Relaxed structures from a DFT study of the gas-phase protolysis Mo(CH3O)Cl3 + CH3OH → Mo(CH3O)2Cl2 + HCl

They can include metastable forms and fragments. Learned potentials proposed many of the starting structures.

The reactants' complex (2 C, 3 Cl, 7 H, 1 Mo and 2 O atoms, triplet), relaxed in ωB97X-D3(BJ):
15
pbc="F F F"
Mo 0.746 0.205 1.097
C 1.479 0.751 -1.711
H 1.055 0.533 -2.703
H 2.481 0.309 -1.626
H 1.554 1.839 -1.568
O 0.6 0.182 -0.737
Cl 1.544 -1.706 2.047
Cl 2.737 1.349 1.192
Cl -0.488 1.805 2.121
C -2.205 -0.662 0.118
H -2.442 0.397 0.279
H -1.876 -0.814 -0.92
H -3.089 -1.275 0.344
O -1.148 -0.984 1.037
H -0.948 -1.93 1.028
